DFT results

- α-spodumene (AlLiSi$_2$O$_6$), antisite Al on the Li sublattice: r²SCAN with HSE06 band edges zero-phonon line energy E$_{ZPL}$ for capture of a hole by the defect with charge +1 5.36 eV, reorganisation energy λ for hole capture by a centre of charge +1 1.83 eV, ⟨ħω⟩ (h⁺ capture, initial q = +1) 63 meV, lower bound on the Huang–Rhys factor S for hole capture in charge state +1 29.1, classical hole capture barrier (q = +1) 1.71 eV, PL peak position for radiative hole capture by the +1 charge state 3.53 eV
- UO$_2$Cl in Cmcm: r²SCAN+rVV10 average volume per atom 19.1 Å³ per atom
- GaLa$_2$N$_3$ in C2/c, interstitial La, in equilibrium with the host's decomposition products: r²SCAN with HSE06 band edges (remark: further charges may be stable) midgap formation energy 4.81 eV
- θ-Al$_2$O$_3$ in C2/m, diffusion of interstitial S, -2 charge state: r2SCAN barrier to migration in the [0 1 0] direction 1.80 eV, diffusion barrier in the (2 0 1) plane (upper limit) 4.41 eV, three-dimensional diffusion barrier (upper limit) 4.47 eV
- WLa$_2$O$_6$ in Pmn2$_1$, W monovacancy, Wyckoff site 2a, x = 0, y = 0.25, z = 0.52: r²SCAN with HSE06 band edges transition level ε(+1/0) measured from the VBM 1.39 eV, transition level ε(+1/0) measured down from the CBM 2.95 eV, transition level ε(0/-1) measured from the VBM 1.47 eV, transition level ε(0/-1) measured down from the CBM 2.87 eV, transition level ε(-1/-2) measured from the VBM 1.87 eV, transition level ε(-1/-2) measured down from the CBM 2.47 eV
- CaH$_2$P$_2$O$_7$ in C2/c, O monovacancy, at (0.09, 0.24, 0.6), Wyckoff 8f, defect E$_{form}$ minimized over allowed chemical potentials: r²SCAN with HSE06 band edges (remark: further charges may be stable) midgap formation energy 2.42 eV
- SnCdF$_6$ in R$\bar{3}$, O atom occupying a F lattice site: HSE06 transition level ε(+1/0) measured from the VBM 1.67 eV, transition level ε(+1/0) measured down from the CBM 4.58 eV, transition level ε(0/-1) measured from the VBM 4.22 eV, transition level ε(0/-1) measured down from the CBM 2.04 eV
- Ga$_2$MgS$_4$ in C2/c, (1 1 0) facet, top layer S (out of GaS), then Ga (out of GaS), S (out of GaS), Ga (out of GaS) and S: r2SCAN calculated forbidden gap width at the crystal surface 2.65 eV
- 4H-SiC, Ga–C complex ($\mathrm{Ga_{Si}}$–$\mathrm{C_{Si}}$): HSE06 transition level ε(0/-1) measured from the VBM 0.45 eV, transition level ε(0/-1) measured down from the CBM 2.69 eV
- ScSb$_3$Te$_6$ in R$\bar{3}$m, F atom occupying a Te lattice site, Wyckoff site 9e at 0.5, 0, 0, growth conditions giving the lowest defect formation energy: r²SCAN+rVV10 with HSE06 band edges formation energy at the VBM for charge state +1 1.32 eV, formation energy at the VBM for charge state -1 2.58 eV
- Cd$_{0.9}$Mg$_{0.1}$CN$_2$ in R$\bar{3}$m, randomly substituted solid solution: r2SCAN average volume per atom 13.0 Å³ per atom
- HfZrO4 in Pc, Ti on Hf's site next to Y on Zr's site, an ordered alloy: HSE06 binding energy (> 0 is attractive) for $\mathrm{Ti_{Hf}}^{0}$ + $\mathrm{Y_{Zr}}^{0}$ -> ($\mathrm{Ti_{Hf}}$–$\mathrm{Y_{Zr}}$)$^{0}$ 0.26 eV, binding energy (> 0 is attractive) for $\mathrm{Ti_{Hf}}^{0}$ + $\mathrm{Y_{Zr}}^{-1}$ -> ($\mathrm{Ti_{Hf}}$–$\mathrm{Y_{Zr}}$)$^{-1}$ 0.14 eV, binding energy (> 0 is attractive) for $\mathrm{Ti_{Hf}}^{-1}$ + $\mathrm{Y_{Zr}}^{-1}$ -> ($\mathrm{Ti_{Hf}}$–$\mathrm{Y_{Zr}}$)$^{-2}$ -0.07 eV, binding energy (> 0 is attractive) for $\mathrm{Ti_{Hf}}^{-2}$ + $\mathrm{Y_{Zr}}^{-1}$ -> ($\mathrm{Ti_{Hf}}$–$\mathrm{Y_{Zr}}$)$^{-3}$ -0.27 eV
- Hf$_6$C$_5$N in C2/m: r2SCAN formation energy per atom -1.27 eV atom⁻¹
- CoNb$_4$Si in P4/mcc, (1 0 0) facet, top layer Si, then Nb: r2SCAN electron work function 4.68 eV
- Tc$_2$P$_3$ in C2/m, (2 0 $\bar{1}$) facet, top layer P, then Tc and, on the other side, top layer TcP, then TcP: r2SCAN mean surface energy γ 1.96 J/m2, isotropic part of the mean tensile surface stress 1.2 N/m
- wurtzite AlN in P63mc, Hf on Al's site next to S on N's site: HSE06 transition level ε(+2/+1) measured from the VBM 3.81 eV, transition level ε(+2/+1) measured down from the CBM 1.79 eV, transition level ε(+1/0) measured from the VBM 4.61 eV, transition level ε(+1/0) measured down from the CBM 0.99 eV
- BaTeO$_3$ in P2$_1$/m, (0 1 1) facet, top layer Te, then O: r2SCAN γ$_{surf}$ 0.38 J/m2
- In$_2$Pt$_2$Sr$_3$ in Pbcm, neutral Sr monovacancy, 8e (0.35, 0.6, 0.09), Sr-rich environment: r2SCAN E$_{form}$ 2.19 eV
- BaCu(PO4)F in P212121, (001) surface, ending in BaO over O: r2SCAN occupied surface-state energy referenced to the valence band top 0.15 eV, energy of the lowest unoccupied surface state below the CBM 0.42 eV, isotropic part of the surface stress tensor (positive for tension) 1.0 N/m
- ZnRhF5 in C2/c, F vacancy, site 4e at 0 0.12 0.25: r²SCAN with HSE06 band edges emission FWHM at 300 K for hole capture in charge state -1 0.46 eV
- Sr$_2$TiO$_9$P$_2$ in Cc, Li atom occupying a Sr lattice site, Wyckoff site 4a, x = 0, y = 0.38, z = 0.5: r²SCAN with HSE06 band edges (remark: further charges may be stable) transition level ε(0/-1) measured from the VBM 1.37 eV, transition level ε(0/-1) measured down from the CBM 3.16 eV
- BiAg$_2$SbSe$_4$ in Imma, N atom occupying a Se lattice site, Wyckoff position 8h (0, 0.0, 0.25), at the chemical potential limit most favourable to the defect: r²SCAN with HSE06 band edges formation energy at the VBM for charge state 0 2.96 eV, formation energy at the VBM for charge state -1 2.96 eV
- ordered ZnSn$_{0.5}$Si$_{0.5}$P$_2$ in I$\bar{4}$, Sn monovacancy, at the defect's most favorable μ limit: r²SCAN with HSE06 band edges (remark: further charges may be stable) formation energy at the VBM for charge state +2 1.40 eV, formation energy at the VBM for charge state +1 1.90 eV, formation energy at the VBM for charge state 0 2.75 eV, formation energy at the VBM for charge state -1 4.89 eV, formation energy at the VBM for charge state -2 5.97 eV, formation energy at the VBM for charge state -3 7.48 eV
- ordered AgGa$_{0.5}$Al$_{0.5}$Te$_2$ in I$\bar{4}$, neutral Ag monovacancy, Wyckoff 2c, x = 0, y = 0.5, z = 0.25, silver-rich: r²SCAN+rVV10 E$_{form}$ 0.45 eV
- GaNbTiC in P$\bar{6}$m2, (10$\bar{1}$1) facet, top layer Nb, then C: r2SCAN electron work function 3.47 eV
- WSeS in P-3m1, Pm on W's site: r²SCAN+rVV10 with HSE06 band edges (remark: further charges may be stable) unpaired electron count excluding 4f shells at charge 0 1, unpaired electron count excluding 4f shells at charge -1 0.00
- In$_2$Bi$_4$S$_9$ in P$\bar{3}$c1, (01$\bar{1}$2) facet, top layer S, then 2 S, from the bulk band edges: r²SCAN+rVV10 VBM depth below vacuum 5.36 eV
- rhombohedral GaLaO$_3$ in R$\bar{3}$c, Zr atom occupying a La lattice site: HSE06 (remark: further charges may be stable) transition level ε(+1/0) measured from the VBM 4.77 eV, transition level ε(+1/0) measured down from the CBM 0.70 eV
- α-ZrBa$_2$F$_8$, (0 0 1) facet, top layer 2 F, then F, from the bulk band edges: HSE06 E$_{vac}$ − E$_{CBM}$ 1.64 eV
- PtRh$_3$Y$_2$ in R$\bar{3}$m, (10$\bar{1}$1) facet, top layer half a plane of Y, then Rh$_2$Pt: r2SCAN electron work function 2.92 eV
- V$_3$RbO$_8$ in P2$_1$/m, (0 1 0) facet, top layer VO, then O: r2SCAN perpendicular relaxation of the outermost oxygen atoms away from the slab's central plane 0.85 Å, perpendicular relaxation of the outermost vanadium atoms away from the slab's central plane -0.25 Å
- tetragonal TiSrO$_3$ in I4/mcm, diffusion of interstitial Al, +3 charge state: HSE06 three-dimensional migration energy 0.42 eV